Calculated properties

SCAN run on Ta2TiWC3 in R3m (remark: doubtful: it includes the strain energy of another functional's geometry) finished: formation energy per atom = -0.54 eV per atom
DFT-r2SCAN run on rhombohedral Sc4GaAl3N8 in R3m, No. 160, fixed Sc4InAl3N8 cell finished: average nearest-neighbor distance = 2.169 Å, mean Ga-site bond distance (CN = 6) = 2.174 Å